{"formula": "Σ7 (321)[-111] symmetric tilt grain boundary in fcc Au", "case": "tension ⊥ GB, T = 0 K, fixed lateral cell, 44-site bicrystal, min. width 5.1 Å, GB–GB distance 12 Å, E_cut 450 eV, ε vs. clean bicrystal length, tension > 0", "xc": "PBEsol", "remark": "not fully relaxed", "normal stress σ at a strain of 24% [GPa]": 8.8}
{"formula": "Σ9 (221)/[1-10] symmetric tilt grain boundary in face-centred cubic Cu", "case": "tension ⊥ GB, T = 0 K, fixed lateral cell, 40-site bicrystal, min. width 2.5 Å, GB–GB distance 12 Å, E_cut 450 eV, ε vs. clean bicrystal length, tension > 0", "xc": "PBEsol", "normal stress σ at a strain of 0% [GPa]": 0.3, "normal stress σ at a strain of 3% [GPa]": 6.2, "normal stress σ at a strain of 6% [GPa]": 10.5, "normal stress σ at a strain of 9% [GPa]": 13.8, "normal stress σ at a strain of 12% [GPa]": 16.4, "normal stress σ at a strain of 12.75% [GPa]": 12.8}
{"formula": "Σ9 (221)[1-10] symmetric tilt grain boundary in face-centred cubic Al with Pb replacing Al at the boundary", "case": "one lead atom for every 0.48 nm² of grain boundary, elongated normal to it at 0 K with transverse dimensions constrained, 80-site bicrystal of least width 5.6 Å, boundaries separated by 14 Å, strain based on the clean bicrystal's length, positive values tensile", "xc": "PBEsol", "remark": "not fully relaxed; a rearranged structure's, as it has already given way in part", "normal stress σ at a strain of 20.25% [GPa]": 6.0, "normal stress σ at a strain of 21% [GPa]": 5.8, "normal stress σ at a strain of 24% [GPa]": 6.0, "normal stress σ at a strain of 27% [GPa]": 5.3}